Simulation summary

Compound & Symmetry & System & Theory & Electronic density of states near the Fermi level (within about 0.4 eV) [states/eV per atom] \\
\hline
Zr$_2$N$_2$Te & P6$_3$/mmc, No. 194 & As-on-Te substitution, 1 in every 6 substituted & HSEsol & 0.084 \\